DFT results

- Gd-doped anatase TiO2 with 2 Gd substituting for Ti and 1 oxygen vacancy per 16 formula units, lowest arrangement found, stress-free, space group P1, the ideal anatase cell's axes a ≤ b: LDA (remark: not checked against measurements; the anatase cell is probably only metastable; the cell is polar, so this may be a frozen ferroelectric's response; includes local shifts around the defects) ionic polarization calculated from formal charges 5.8 μC cm⁻²
- amorphous oxide with a metal composition of In:Ga:Zn = 2:1:1, O atom (bonded to 3 In and 1 Ga; to 2 In and 1 Ga without the defect; 3.02 Å from the defect) at interstitial H (charge -1; as a hydroxyl; nearest metals In at 2.8 Å, In at 2.8 Å, In at 2.9 Å, In at 3.0 Å and In at 3.1 Å): HSE06 on r2SCAN geometries (remark: such values missed their lab check; a learned potential made the glass; it may ionize in a larger cell; metals trap two of the electrons, and in HSE06 such forms are almost never as stable as charge +1; includes a lasting rearrangement of the glass) ¹⁷O quadrupole coupling C_Q (eQV_zz/h) -3.91 MHz
- H-capped silicon (100)-(2×1) surface, one H on each atom of the dimers, reaction Si-H* + Mo(MeCp)(CO)2(NO) → Si-Mo(CO)2(NO)* + MeCpH (Mo(MeCp)(CO)2(NO) = dicarbonyl(methylcyclopentadienyl)(nitrosyl)molybdenum), 1.18 nm² cell, gas at 10 Pa: transition-state theory on ωB97M-V//r2SCAN+rVV10 (remark: r2SCAN+rVV10 missed its lab check on sticking probabilities; with estimated vibrations) log10 of the first-order rate constant for reaction of the adsorbed species, in s⁻¹, at 250 °C -11.3
- amorphous silicon nitride with 20 at.% incorporated H (SiN:H, simulated as Si44N62H26), reaction Si-N + H2 → Si-H + H-N of one molecule with one Si-N bond, at one 1.8 Å bond picked as typical, with the attacked Si bonded to 4 N, and the leaving N to 3 Si at angles of 113° and 140° to the bond, with the molecule beside it, before it reacts: r2SCAN+rVV10 (remark: the glass is a bond-switching model) QTAIM charge of the attacked Si center 3.08 e, atoms-in-molecules (AIM) net charge of the leaving nitrogen -2.30 e, Bader charge of the molecule's attacking hydrogen 0.00 e, Bader charge on the transferred H atom -0.01 e
- polar orthorhombic (Pca21) HfO2 with Sc on 6.25% of the cation sites and compensating vacancies on 1.56% of the O sites, stress-free, one quasi-random Hf30Sc2O63 cell: r2SCAN+rVV10 volume per cation 33.14 Å3, mean polar displacement of the anions from their fluorite sites 0.273 Å
- CH2NH* dissociation to CHNH* + H* over Si-terminated TiSi(210) (lattice constants b < c < a): harmonic transition-state theory on r2SCAN+rVV10//rev-vdW-DF2 (remark: the same calculation in rev-vdW-DF2 missed its lab check on barriers) log₁₀ of the forward rate constant kf (s⁻¹) at 200 °C 7.0, log₁₀ of the forward rate constant kf (s⁻¹) at 300 °C 8.1, log₁₀ of the forward rate constant kf (s⁻¹) at 400 °C 8.9, common logarithm of the rate constant of the back reaction in s⁻¹ per site, at 300 °C and unit coverages 8.2, log10 of the reaction probability per gas-surface collision at 300 °C 0.0
- In2O3(111) (bixbyite, clean surface), surface O atom (bonded to 3 In; 0.4 Å below the surface's top heavy atom; one of 3 alike): PBEsol ΔSCF on r2SCAN+rVV10 geometries O 1s photoelectron peak position on a vacuum-referenced binding-energy scale calibrated with one experimental line 534.73 eV, O 1s BE shift from the substrate signal -0.38 eV
- reaction [Ru(NH3)(H2O)5]³⁺ + NH3 ⇌ [Ru(NH3)2(H2O)4]³⁺ + H2O in aqueous solution: r2SCAN-D4/SMD//B3LYP-D4 with no outer waters (remark: the same calculation in ωB97M-V/SMD missed its lab check; the method's mean absolute error on like measurements is 8.8 log units) log₁₀ K_bind (25 °C) 11.5
- amorphous In-Ga-Zn oxide (In:Ga:Zn = 1:4:1), O atom (bonded to 1 In and 2 Ga at 1.82 to 2.08 Å), defect-free, quenched sample 1: r2SCAN with semicore states (remark: such values missed their lab check; a learned potential made the glass) ¹⁷O quadrupole coupling C_Q (eQV_zz/h) 5.30 MHz
- P42/nmc tetragonal ZrO2, Nd on 6.25% of cation sites, compensating O vacancies on 1.56% of O sites, clamped to the polar phase's (111) plane at 0% biaxial strain, in its own lowest orientation, one quasi-random Zr30Nd2O63 cell: r2SCAN+rVV10 (remark: this method missed its lab check; the tetragonal cell is distorted, and is tetragonal only on average) mean strain-clamped static permittivity, electronic plus ionic 43.8, strain-clamped static relative permittivity normal to the film, c axis at about 55° to the normal 45.7, smallest principal static relative permittivity, strain-clamped 23.3, intermediate principal value of the clamped static dielectric tensor 41.7, maximum principal static dielectric constant, strain-clamped 66.4
- the aqueous equilibrium [Cu(C2H8N2)(H2O)3]²⁺ + C2H8N2 ⇌ [Cu(C2H8N2)2(H2O)2]²⁺ + H2O, ligand, in any protonation state: ethylenediamine: r2SCAN-D4/SMD//B3LYP-D4 with no outer waters (remark: the same calculation in ωB97M-V/SMD missed its lab check; the method's mean absolute error on like measurements is 8.8 log units) log₁₀ K_bind (25 °C) 15.5
- bare NiSi(010), in the setting Pnma, whose b is the shortest axis, Cl atom (in Cl2Ga; bonded to Ga) of reacted GaCl3 (split into Cl2Ga (on Ni and Si) and Cl (on Si)), coverage 0.89 per nm²: RPBE ΔSCF on r2SCAN+rVV10 geometries (remark: its lab check passed, but had no case like this; the thin slab distorts; the surface is metastable, as it has a lower form; other products may be lower) Cl 2p3/2 core-level binding energy relative to EF (calibrated against one experimental peak) 197.88 eV